Computed values

At the DFT (PBEsol) level, rutile TiO2 with 1 Ti replaced by W and 2 O by N in a supercell of 16 formula units (lowest arrangement found, stress-free, space group Fmm2, the ideal rutile cell's axes a ≤ b) (remark: the same calculation in PBEsol on the r2SCAN+rVV10 structure missed its lab check) shows an optical relative permittivity parallel to a of 7.61, an ε^∞_bb of 7.61 and an ε_∞ along c of 8.87.
At the PBEsol on r²SCAN+rVV10 geometries level, the RP-type layered perovskite Ca5Ti4O13 (stress-free, space group Cmc21, the ideal Ruddlesden-Popper cell's axes a ≤ b) (remark: this method missed its lab check) shows an optical relative permittivity parallel to a of 5.86, an ε^∞_bb of 5.86 and an ε_∞ along c of 5.65.
At the DFT (PBEsol) level, rutile TiO2 with 2 Ti replaced by Y and 1 by W in a supercell of 16 formula units (lowest arrangement found, stress-free, space group P1, the ideal rutile cell's axes a ≤ b) (remark: the same calculation in PBEsol on the r2SCAN+rVV10 structure missed its lab check; the rutile cell can't hold a distortion that may lower it) shows an optical relative permittivity parallel to a of 6.64, an ε^∞_bb of 6.63 and an ε_∞ along c of 7.34.
At the DFT (PBEsol) level, a superlattice of alternating rutile TiO2 and ZrO2 layers in the (101) orientation (3 and 1 cation planes in turn, stress-free, space group P21/c, the ideal rutile cell's axes) (remark: the same calculation in PBEsol on the r2SCAN+rVV10 structure missed its lab check; the rutile cell can't hold a distortion that may lower it) shows an optical relative permittivity parallel to a of 6.46, an ε^∞_bb of 6.65 and an ε_∞ along c of 7.60.
According to DFT-LDA, perovskite SrHfO3 with 1 In and 1 Nb both substituting for Hf per 8 formula units (lowest arrangement found, stress-free, space group P-1, pseudocubic axes a ≤ b ≤ c) (remark: the same calculation in PBEsol on the r2SCAN+rVV10 structure missed its lab check) has an optical relative permittivity parallel to a of 4.54, an ε^∞_bb of 4.58 and an ε_∞ along c of 4.55.
According to DFT-LDA, perovskite-type SrHfO3 in which 1 Sr are replaced by La and 1 Sr by K, per 8 formula units (lowest arrangement found, stress-free, space group Pm, pseudocubic axes a ≤ b ≤ c) (remark: the same calculation in PBEsol on the r2SCAN+rVV10 structure missed its lab check) has an optical relative permittivity parallel to a of 4.48, an ε^∞_bb of 4.50 and an ε_∞ along c of 4.52.
At the DFT (PBEsol) level, Ruddlesden-Popper Sr4Ti3O10 with 1 La for Sr and 1 Sc for Ti in 2 formula units (lowest arrangement found, stress-free, space group P1, the ideal Ruddlesden-Popper cell's axes a ≤ b) (remark: the same calculation in PBEsol on the r2SCAN+rVV10 structure missed its lab check; the Ruddlesden-Popper cell can't hold tilts that may lower it) shows an optical relative permittivity parallel to a of 5.41, an ε^∞_bb of 5.46 and an ε_∞ along c of 5.25.
According to PBEsol on r²SCAN+rVV10 geometries, perovskite BaTiO3 with 4 Pb for Ba in 8 formula units (one quasi-random cell, stress-free, space group P42mc, pseudocubic axes a ≤ b ≤ c) (remark: this method missed its lab check) has an optical relative permittivity parallel to a of 6.77, an ε^∞_bb of 6.77 and an ε_∞ along c of 6.12.
At the DFT-LDA level, the perovskite compound GdScO3 ((111) film at 0% biaxial strain, space group Pnma, pseudocubic axes a ≤ b ≤ c) (remark: the same calculation in PBEsol on the r2SCAN+rVV10 structure missed its lab check; functionals give different space groups) shows an optical relative permittivity parallel to a of 4.67, an ε^∞_bb of 4.96 and an ε_∞ along c of 4.96.
According to DFT-LDA, rocksalt MgO with 2 Mg replaced by Cd in a supercell of 16 formula units (one quasi-random cell, stress-free, space group Fmmm, pseudocubic axes a ≤ b ≤ c) (remark: the same calculation in PBEsol on the r2SCAN+rVV10 structure missed its lab check) has an optical relative permittivity parallel to a of 3.43, an ε^∞_bb of 3.43 and an ε_∞ along c of 3.43.
At the DFT (PBEsol) level, rutile TiO2 with 1 Bi for Ti and 1 Ta for Ti in 16 formula units (lowest arrangement found, stress-free, space group P1, the ideal rutile cell's axes a ≤ b) (remark: the same calculation in PBEsol on the r2SCAN+rVV10 structure missed its lab check; the rutile cell can't hold a distortion that may lower it) shows an optical relative permittivity parallel to a of 7.17, an ε^∞_bb of 7.18 and an ε_∞ along c of 8.47.